First-principles data

| compound | space group | functional | calculated Eg [eV] |
|---|---|---|---|
| triclinic RbSb₂Se₄ | P1̄ | HSE06 hybrid DFT | 1.73 |